Calculated properties

## silanol-terminated SiO2 (α-cristobalite, (101) face) with 4.9 single ≡Si–OH sites per nm², N atom (in C16H41N4Nb; bonded to 2 C and Nb) of reacted Nb(NtBu)(NEt2)3 (turned into C16H41N4Nb (with H2 from the slab, on O)), coverage 0.61 per nm²
r2SCAN+rVV10 results
remark: other products may be lower
length of the N–C bond: 1.46 Å
length of the N–Nb bond: 2.01 Å
perpendicular height above the outermost heavy atom of the adsorbate-free substrate: 3.7 Å

## a-Si3N4 surface bearing 4.3 NH2 groups and 4.3 NH groups per nm², reaction [C4H10O3Si]H* + Ru(EtCp)2 → [C4H10O3Si]Ru(EtCp)* + EtCpH (Ru(EtCp)2 = bis(ethylcyclopentadienyl)ruthenium) at a full inhibitor layer of butyltrihydroxysilane (bound by Si(nBu)(OH)3 + NH2* → SiC4H11O3* + NH3; 3.4 per nm²), less one molecule per cell,, 1.16 nm² cell, gas at 10 Pa
transition-state theory on optB88-vdW//r2SCAN+rVV10 results
remark: not checked against measurements; its edge-sharing tetrahedra may be unusually reactive; one patch of a glass that a learned potential made; the product can fall back, so it assumes a further step that takes 1 s; the reference layer relaxed to a lower form; the slab has a lower form; with estimated vibrations
log10 of the site-normalized net reaction rate in s⁻¹ at 150 °C, with competing channels neglected: -14.3
log10 of the site-normalized net reaction rate in s⁻¹ at 250 °C, with competing channels neglected: -11.2
log10 of the site-normalized net reaction rate in s⁻¹ at 350 °C, with competing channels neglected: -8.4

## O interstitial in amorphous InGaZnO4 (cooling rate 3 K/ps), at a site where it rests at charge 0 as a peroxide ion, with O bonded to Zn at 2.05 Å, In at 2.24 Å, In at 2.26 Å, and O bonded to In at 2.13 Å, In at 2.17 Å, Fermi level at the conduction band minimum, against ½O2
r2SCAN results
remark: a learned potential made the glass; not checked against measurements, and a related check on crystals missed; one site in one model
E_f (q = 0): 0.90 eV

## Ru(EtCp)(dmpd) adsorbed on Ru(0001) precovered with 7.5 NH per nm², 1.59 nm² cell, dmpd: 2,4-dimethylpentadienyl
rev-vdW-DF2 results
remark: this method missed its lab check on clean surfaces
adsorption energy E_ads (negative = bound): -0.84 eV

## bare CoSi2(111), ending in a Si-Co-Si trilayer, C atom (bonded to H, O and 2 C) of intact adsorbed AlMe2(OiPr), coverage 0.91 per nm²
r2SCAN ΔSCF on r2SCAN+rVV10 geometries results
remark: not checked against measurements; at best metastable, as a reacted form is lower
core-level C 1s binding-energy shift (relative to C bonded to H, O and 2 C in gaseous AlMe2(OiPr), after adding the adsorbate-free surface's work function): -0.51 eV
initial-state part of the C 1s shift (relative to C bonded to H, O and 2 C in gaseous AlMe2(OiPr), after adding the adsorbate-free surface's work function): 1.58 eV
final-state (screening) part of the C 1s shift (relative to C bonded to H, O and 2 C in gaseous AlMe2(OiPr), after adding the adsorbate-free surface's work function): -2.09 eV

## amorphous In-Ga-Zn oxide (In:Ga:Zn = 1:3:2), Zn atom (bonded to 4 O at 1.89 to 2.09 Å), defect-free, quenched sample 4
HSE06 on r2SCAN geometries results
remark: such values missed their lab check; a learned potential made the glass
C_Q(⁶⁷Zn): 23.0 MHz

## CH3CH(CH3)CH3 adsorbed on the N-terminated (10-11) surface of ε-TaN
rev-vdW-DF2 results
remark: this method missed its lab check
adsorption energy E_ads (negative = bound): -0.69 eV
formation energy ΔEf with respect to gaseous CH4 and H2: 1.20 eV

## aqueous cleavage of the Sn-O bond of Sn(CH3)(OH)2-OSn(OH)2CH3 (a cluster model of a tin-oxo resist) by oxalic acid, 3 further explicit waters, etchant at 1 mol/L, an alternative to the lowest path found, a path on which the metal first binds the new group
PBE0-D3(BJ)/SMD//B3LYP-D4 results
remark: this method missed its lab check; rough, as a constrained structure stands in for a saddle; the metal has fewer neighbors than in many solids, so may react far more easily than its film; the metal may hold too few waters; ωB97M-V's barriers on metals are below measured ones; forms with a further bridge, which can be much lower, were left out
overall free-energy barrier ΔG‡ (25 °C, largest climb from the reactants or any earlier minimum): 34.4 kJ/mol

## single F-for-O substitution in an amorphous oxide with cation composition In:Ga:Zn = 4:2:3, at an O site originally bonded to Ga at 1.88 Å, Zn at 2.05 Å, Zn at 2.06 Å, In at 2.41 Å
HISS results
remark: a learned potential made the glass; not checked against measurements; one site in one model
(-1/+1) thermodynamic transition level below the conduction band edge: -0.29 eV

## gaseous BiH2(NHMe)
PBE0-D3(BJ) results
minimum Bi-H distance from the central atom to a ligand: 1.789 Å
upper end of the range of central Bi to ligand H distances: 1.807 Å
Bi-N bond length (central atom to ligand): 2.137 Å
q_IAO of the central Bi: 0.58 e
QTAIM charge on the central Bi: 1.06 e

## TiN (100), bare, tricarbonyl(trimethylenemethane)ruthenium adsorbed on a full inhibitor layer of acetic acid (bound by AcOH → C2H3O2* + ½ H2; 5.6 per nm²), less one molecule per cell,, 1.78 nm² cell
transition-state theory on r2SCAN+rVV10 results
remark: not checked against measurements; with estimated vibrations
Arrhenius activation energy Ea,des for desorption of the intact molecule, T = 250 °C: 1.05 eV
log10 of the prefactor of molecular desorption in s⁻¹ at 250 °C: 17.5
log10 k_des (k_des in s⁻¹) for desorption of the intact molecule at 150 °C: 4.9
log10 k_des (k_des in s⁻¹) for desorption of the intact molecule at 250 °C: 7.3
log10 k_des (k_des in s⁻¹) for desorption of the intact molecule at 350 °C: 9.0

## La-doped wurtzite Zn0.67Mg0.33O with La on 12.5% of cation sites and charge-compensating vacancies on 6.25% of cation sites, stress-free, one quasi-random Zn23Mg16La6O48 cell, single domain
r2SCAN+rVV10 results
remark: not checked against measurements
C11: 149 GPa
C12: 88 GPa
C13: 79 GPa
C33: 155 GPa
C44: 33 GPa

## lone S ad-atom on Co(0001)
transition-state theory on r2SCAN+rVV10 with RPBE's prefactor results
remark: this method missed its lab check on barriers
single-path hopping rate in the most favorable direction at 25 °C: 1.3e+10 s⁻¹
single-path hopping rate in the most favorable direction at 100 °C: 4.1e+10 s⁻¹
single-path hopping rate in the most favorable direction at 250 °C: 1.5e+11 s⁻¹

## gaseous SeH(CF3), name: hydrido(trifluoromethyl)selenium
CCSD(T)//ωB97X-D3(BJ) results
remark: not checked against measurements
first adiabatic ionization energy: 10.03 eV
AEA: 0.15 eV
E(neutral) − E(anion) at the anion's equilibrium geometry: 1.88 eV

## cleavage of the Si–Ge bond by aqueous OH⁻ in the Si(GeH3)(OH)2-GeH3 cluster model of SiGe, 3 further explicit waters, etchant at 1 mol/L, associative path
PBE0-D3(BJ)/SMD//B3LYP-D4 results
remark: this method missed its lab check; ωB97M-V's barriers for Ge and SiGe are far above those from measured etch rates
overall free-energy barrier ΔG‡ (25 °C, largest climb from the reactants or any earlier minimum): 56.4 kJ/mol
log10 of the per-bond transition state theory rate in s⁻¹ at 25 °C in 1 M etchant: 2.9

## IrCp(CO)2 adsorbed on Al/Ir-terminated IrAl(110)
r2SCAN+rVV10//rev-vdW-DF2 results
remark: the same calculation in rev-vdW-DF2 missed its lab check on binding energies
Gibbs free energy change on adsorption (harmonic) at 200 °C and 10 Pa: -1.82 eV
Gibbs free energy change on adsorption (harmonic) at 300 °C and 10 Pa: -1.51 eV
Gibbs free energy change on adsorption (harmonic) at 400 °C and 10 Pa: -1.22 eV